First-principles data

Calculations on Br2CaClNa in Cmcm with DFT-PBEsol yield a mass per unit volume of 3.170 g/cm³, a mean nearest-neighbour distance of 2.796 Å, a length of lattice vector a of 4.106 Å, a cell parameter along the b axis of 13.29 Å, a c-axis length of 9.914 Å and a ⟨d⟩ from the Na site to its 8 NNs of 3.155 Å.
Calculations on ordered ZrIrSi0.75Ge0.25 in Pm with DFT-HSE06 yield a volume per atom of 16.1 Å^3/atom.